{"compound": "tetragonal Pd₂AuGa", "space_group": "P4₂/mmc, tetragonal", "method": "GGA-PBEsol", "atomic volume [Å^3/atom]": 15.1}
{"compound": "hexagonal YGe", "space_group": "P6₃/mmc, hexagonal", "system": "atoms initially in the NiAs-type arrangement", "method": "vdW-DF3-opt1", "atomic volume [Å^3/atom]": 25.0}
{"compound": "cubic Ti₄IrRh₃As₄", "space_group": "P4̄3m, cubic", "method": "GGA-PBEsol", "atomic volume [Å^3/atom]": 16.6}
{"compound": "rhombohedral Cd₆PbS₃Te₄", "space_group": "R3m, rhombohedral", "method": "GGA-PBEsol", "atomic volume [Å^3/atom]": 31.1}
{"compound": "α-Bi₂O₃", "system": "+4.5% (001) biaxial strain, out-of-plane dimension fixed", "method": "GGA-PBEsol", "total energy per atom referenced to zero strain [meV per atom]": 24.41, "mean in-plane stress σ∥ (positive = tensile) [GPa]": 4.543}
{"compound": "trigonal Zn₃Ga₃Si₂TaO₁₄", "space_group": "P321, trigonal", "system": "with the lattice vectors of Zn₃Al₃Si₂TaO₁₄", "method": "GGA-PBEsol", "remark": "doubtful", "mh* (harmonic average over directions) [m_0]": 4.780}
{"compound": "monoclinic Ti₄Mo₃", "space_group": "Cm, monoclinic", "system": "biaxially strained by +2% in the (010) plane", "method": "HSE", "calculated band gap Eg [eV]": 0.00}
{"compound": "tetragonal AgCu₅P", "space_group": "P4/mmm, tetragonal", "system": "biaxially strained by +1.2% in the (100) plane", "method": "vdW-DF2", "calculated band gap Eg [eV]": 0.00}
{"compound": "rhombohedral MgGa₂S₄", "space_group": "R3m, rhombohedral", "method": "DD-RSH-CAM", "calculated lowest direct bandgap [eV]": 2.014}
{"compound": "orthorhombic Ti₂RhAl₃", "space_group": "Cmmm, orthorhombic", "method": "r²SCAN", "crystallographic density Dx [g/cm3]": 5.106, "⟨dNN⟩ [angstrom]": 2.734, "cell parameter a [angstrom]": 3.841, "b-axis lattice constant [angstrom]": 12.05, "lattice parameter c [angstrom]": 3.928, "mean bond length between the Rh site and its 12 nearest neighbours [angstrom]": 2.752}
{"compound": "VCu8", "space_group": "I4/mmm", "method": "PBEsol+SOC", "DOS within ~0.2 eV of EF [states/eV per atom]": 0.705, "maximum atom-resolved spin moment [Bohr magnetons]": 1.837, "highest atom-resolved orbital moment mL in absolute value [Bohr magnetons]": 0.019}
{"compound": "cubic HfOS", "space_group": "P2₁3, cubic", "system": "uniaxially strained by +1.5% along [001]", "method": "HSE06@PBE", "calculated lowest direct bandgap [eV]": 4.854}
{"compound": "SeS", "space_group": "C2", "method": "sX-LDA", "calculated lowest direct bandgap [eV]": 2.102}
{"compound": "orthorhombic AgIn₅", "space_group": "Cmmm, orthorhombic", "system": "biaxially strained by +0.8% in the (100) plane", "method": "vdW-DF-cx", "DOS within ~0.2 eV of EF [states/eV per atom]": 0.436}
{"compound": "orthorhombic Hf₂CN", "space_group": "Pmm2, orthorhombic", "method": "GGA-PBEsol", "ΔEf [eV per atom]": -1.57}
{"compound": "triclinic C₃H₅NS₂", "space_group": "P1̄, triclinic", "method": "rVV10", "mh* (harmonic average over directions) [m_0]": 1.260}